Si: silicon with 1 Pt and 3 H added, in charge state +1, structure 42484d / r²SCAN / net change in energy since the start: -1.03 eV